OH-terminated α-cristobalite SiO<sub>2</sub>(101) bearing 4.9 single Si–OH groups per square nanometer, C atom (in a molecule with no bond to the surface; bonded to 3 H and C; C-C 1.52 Å) of intact adsorbed Zr(NEtMe)4, coverage 0.61 per nm² by HSE06 ΔSCF on r²SCAN+rVV10 geometries (remark: its lab check passed, but had no case like this; at best metastable, as a reacted form is lower) → BE(C 1s) relative to E<sub>vac</sub> of the surface prior to adsorption (single-line experimental calibration) 290.51 eV
α-Al<sub>2</sub>O<sub>3</sub>(0001) after hydroxylation, with 5.1 OH/nm² in terminal and 5.1 OH/nm² in bridging positions, C atom (in C4H13N2Si; bonded to 3 H and N; one of 4 alike) of the adsorbed product of the step O-H* + SiH(NMe2)3 → O-SiH(NMe2)2* + HNMe2, coverage 0.73 per nm² by r²SCAN ΔSCF on r²SCAN+rVV10 geometries (remark: its lab check passed, but had no case like this; the product may have lower forms) → BE(C 1s) relative to E<sub>vac</sub> of the surface prior to adsorption (single-line experimental calibration) 290.70 eV